C at the asymmetric 31° grain boundary (-5 -3 4)/(-3 2 1) in θ-CuAl2, lowest arrangement found, 1.81 solute atoms per nm²; DFT (PBEsol) (remark: not checked against measurements); ⟨E_seg⟩ per solute atom (from its most stable bulk CuAl2 site, negative if bound) -0.73 eV